formula & symmetry & system & functional & remark & result \\
\hline
Cu2MgO4 & I41/amd & - & r²SCAN+U & - & net magnetization 0.00 μB/atom \\
Sc6Co5 & Immm & - & r2SCAN meta-GGA & - & elongation of the Wulff polyhedron 1.08; equilibrium crystal shape (ECS) flatness 1.04; surface energy weighted by Wulff facet area fractions 1.661 J/m2; E_f of a 5 nm nanoparticle 0.008 eV per atom \\
Pt₂PdSi & Cmcm, No. 63 & (021) face & r2SCAN meta-GGA & - & surface energy σ 1.54 J/m2 \\
Bi₂₄V₂O₄₁ & P222, No. 16 & substitutional Sn impurity at the vanadium site (Sn_V) & r²SCAN, against HSE06's band edges & - & donor transition level below the conduction band minimum 2.13 eV; acceptor level position above Ev 0.67 eV; deepest defect level measured from the nearest band edge 0.67 eV; defect luminescence band maximum 1.39 eV; classical energy barrier to non-radiative capture at the defect 0.58 eV \\
AlSiCN & P3m1, No. 156 & - & a learned potential, Reuss's bound at 300 K, on a structure that the potential relaxed and DFT didn't & - & MLFF Reuss bound on the bulk modulus at T = 300 K 211.4 GPa \\
Sb₃AsTe₆ & R3m, No. 160 & elements: metals & r2SCAN meta-GGA & - & minimum site-exchange energy of two unlike atoms -0.04 eV \\
RbCd₂Cl₅ & Cmcm, No. 63 & - & HSE06 hybrid DFT & - & calculated minimum vertical gap between the valence and conduction bands 4.34 eV \\
Magnéli phase V₈O₁₅ & - & element: V & PBEsol+U+V & - & mean U_LR 6.71 eV; mean extended Hubbard parameter V for metal–ligand pairs (linear response) 1.35 eV; fraction of d character at the top of the valence band in PBEsol+U+V 43 % \\
TiPdAu₂ & Pmmn, No. 59 & (001) face & r2SCAN meta-GGA & on (001) & kinetic barrier to dissociative adsorption of H₂O gas with the r2SCAN meta-GGA 0.00 eV \\
barium cobalt orthosilicate & P6₃, No. 173 & - & r²SCAN+U & - & bulk modulus B 76 GPa \\
zinc blende magnesium telluride & - & (110) face & band alignment (HSE06, as a correction to r²SCAN+rVV10) & - & height of the HSE06 conduction band edge above the water reduction level at pH 7 1.18 eV; depth of the valence band edge below the water oxidation level at pH 7 with the HSE06 hybrid functional 1.08 eV; lower of the HER and OER driving forces at pH 7 for the most stable facet (HSE06) 1.08 eV \\
La₄Bi₂O & I4/mmm, No. 139 & - & r²SCAN+rVV10 & - & elongation of the Wulff polyhedron 1; equilibrium crystal shape (ECS) flatness 1.37; surface energy weighted by Wulff facet area fractions 0.73 J/m2; E_f of a 5 nm nanoparticle -1.430 eV per atom; contribution of {001} to the surface area of the equilibrium crystal shape (ECS) 34.1 % \\